Computed values

| Crystal | Space group | Case | experiment | Functional | K$_{0}$ [GPa] |
|---|---|---|---|---|---|
| ZnMgO$_{2}$ | P$\bar{4}$m2, #115 | ε$_{biax}$ = -0.8% in the (100) plane | - | PBEsol | 137 |
| alpha-GeTe | R3m | - | bulk modulus = 49.9 GPa | PBEsol | 44 |
| Ag$_{7}$Li | Fm$\bar{3}$m, #225 | - | - | AM05 | 99 |
| half-Heusler SnCuMg | - | - | - | PET-OMAD-S (machine-learned potential) | 67 |
| w-BN | P63mc | - | bulk modulus = 410 GPa (wurtzite) | PET-OMAD-S (machine-learned potential) | 366 |
| WAs | I4$_{1}$md, #109 | - | - | PBEsol | 222 |
| B2 nickel monoaluminide | Pm$\bar{3}$m, #221 | - | bulk modulus = 166 GPa | PBEsol | 173 |
| Mo$_{3}$Ti | P4/mmm, #123 | - | - | PET-OMat-S (machine-learned potential) | 210 |
| NaYSe2 | R-3m | - | - | PET-OMAD-S (machine-learned potential) | 38 |
| rock-salt strontium selenide | - | - | bulk modulus = 45 GPa | PBE | 41 |
| BAlN$_{2}$ | P3m1, #156 | - | - | PBEsol | 252 |
| K$_{4}$Cl$_{3}$F | Pm$\bar{3}$m, #221 | - | - | PBEsol | 21 |
| RuMoTi$_{2}$ | P4/mmm, #123 | - | - | PBEsol | 209 |
| Al$_{2}$GaInN$_{4}$ | P$\bar{4}$2m, #111 | - | - | PET-OMAD-S (machine-learned potential) | 174 |
| ZnO (zinc oxide) | - | ε$_{biax}$ = +2.4% in the (0001) plane | unstrained ZnO (wurtzite, P63mc): bulk modulus = 139 GPa (low-temperature limit) | PBEsol | 131 |
| BiMg$_{2}$BaAs | C2/m, #12 | - | - | PBEsol | 41 |